{"formula": "NiAl", "sg": "Pm-3m, No. 221", "case": "free-standing (111) slab, 0.74 nm thick,, 9-atomic-layer slab, Al termination on both surfaces, ordered H overlayer adsorbed on the upper one at a coverage of 7.1 atoms/nm²", "xc": "RPBE on rescaled r²SCAN geometries", "remark": "this method missed its lab check on elements' work functions", "work function (mean of the top and bottom faces) [eV]": 4.11}
{"formula": "gallium zinc oxide (amorphous, 1 Ga per 2 Zn)", "case": "Zn atom (neighbours O at 1.84, 1.85 and 1.94 Å; nearest metal Zn at 2.74 Å; 2.49 Å from the defect) at an O vacancy (charge +1; the missing O was bonded to 1 Ga and 2 Zn; nearest metals Zn at 1.7 Å, Ga at 1.9 Å, Zn at 2.5 Å, Zn at 3.4 Å and Zn at 3.4 Å)", "xc": "HSE06 on r²SCAN geometries", "remark": "a learned potential made the glass; this form is never the stable one in HSE06", "net s spin on the atom (in its PAW sphere) [electrons]": -0.001, "net p spin on the atom (in its PAW sphere) [electrons]": 0.000, "net d spin on the atom (in its PAW sphere) [electrons]": 0.003}
{"formula": "VSi2", "sg": "P6222", "case": "free-standing 0.63 nm thick (0001) film, 3 atomic layers", "xc": "RPBE on rescaled r²SCAN geometries", "remark": "this method missed its lab check on elements' work functions", "work function [eV]": 3.96}
{"formula": "substitutional fluorine impurity (F_O) in amorphous In-Ga-Zn-O of composition In:Ga:Zn = 2:1:3", "case": "averaged over sites, Fermi level at EC, chemical potentials from ½F2 and ½O2", "xc": "HSE06 (relaxed in HSE06)", "remark": "a learned potential made the glass; not checked against measurements", "formation energy (charge +1) [eV]": -1.16}
{"formula": "amorphous In-Ga-Zn oxide (In:Ga:Zn = 1:4:1)", "case": "O atom (bonded to 3 Ga; to 1 In and 3 Ga without the defect; 3.33 Å from the defect) at interstitial H (charge -1; as a hydroxyl; nearest metals Ga at 2.6 Å, In at 2.7 Å, In at 2.8 Å, In at 2.9 Å and Zn at 2.9 Å)", "xc": "HSE06 on r²SCAN geometries", "remark": "such values missed their lab check; a learned potential made the glass; metals trap two of the electrons, and in HSE06 such forms are almost never as stable as charge +1; includes a lasting rearrangement of the glass", "quadrupole coupling C_Q of ¹⁷O [MHz]": 5.92}
{"formula": "CH3CHFCH2 + H⁺ + 2e⁻ channel in the electron ionization of gas-phase CH3CHFCH3", "case": "parent molecule: 2-fluoropropane", "xc": "PBE0-D3(BJ)//ωB97X-D3(BJ)", "thermochemical threshold energy at 0 K [eV]": 17.86}
{"formula": "AlMe2Cl adsorbed on bare monoclinic ZrO2(-111)", "case": "not dissociated, surface concentration 0.75E14 cm-2", "xc": "RPBE-D3//r²SCAN+rVV10", "remark": "not checked against measurements", "adsorption energy (against half a free [AlMe2Cl]2 molecule) [eV]": -1.70}
{"formula": "a-InGaZnO4 obtained at a quenching rate of 3 K ps⁻¹", "case": "O atom (bonded to 1 In, 2 Ga and 1 Zn; 3.60 Å from the defect) at interstitial H (charge -1; as H on metal; nearest metals Zn at 1.7 Å, In at 2.0 Å, Ga at 2.4 Å, Zn at 3.0 Å and Ga at 3.1 Å)", "xc": "LAK on r²SCAN geometries", "remark": "such values missed their lab check; a learned potential made the glass; usually not the lowest form at this charge", "quadrupole coupling C_Q of ¹⁷O [MHz]": 4.15}
{"formula": "bare Cu(111)", "case": "Si atom (bonded to 3 H, and to 3 Cu of the surface) of intact adsorbed SiH3, coverage 1.14 per nm²", "xc": "PBEsol ΔSCF on r²SCAN+rVV10 geometries", "remark": "not checked against measurements", "core-level Si 2p3/2 binding-energy shift (relative to Si bonded to 4 H in gaseous SiH4, after adding the adsorbate-free surface's work function) [eV]": -2.54}
{"formula": "amorphous In-Zn oxide (In:Zn = 2:1)", "case": "Zn atom (bonded to 4 O; 2.76 Å from the defect) (the lower in coupling of 2 such) at an O vacancy holding two H (charge +2; as one H on metal and a hydroxyl; the missing O was bonded to 2 In and 2 Zn; nearest metals In at 2.0 Å, Zn at 2.1 Å, In at 2.7 Å, Zn at 3.3 Å and Zn at 3.4 Å)", "xc": "LAK on r²SCAN geometries", "remark": "such values missed their lab check; a learned potential made the glass", "quadrupole coupling C_Q of ⁶⁷Zn [MHz]": -32.3}
{"formula": "WC", "sg": "P-6m2, No. 187", "case": "(0001) cleavage, WC-type structure, with a stepped cut in a cell of 5.82 × 5.82 Å at 60°", "xc": "r2SCAN meta-GGA", "remark": "not checked against measurements", "relaxed work of separation (both faces together, for the lowest structure found in r2SCAN) [J/m²]": 7.64}
{"formula": "monoclinic HfO2", "sg": "P21/c, No. 14", "case": "Hg replacing Hf, total spin moment of 1 μB in the +1 charge state and 0 μB in the 0 charge state", "xc": "DD-r²SCAN", "mass-weighted displacement ΔQ between the charge states (+1/0) [amu^½ Å]": 6.56, "largest displacement of an atom between the charge states (+1/0) [Å]": 0.42}